{"compound": "MoTaSe2Te2", "space_group": "No. 187", "system": "ε_[1-100] = -1.2%, uniaxial", "method": "optB88-vdW", "calculated band gap [eV]": 0.00}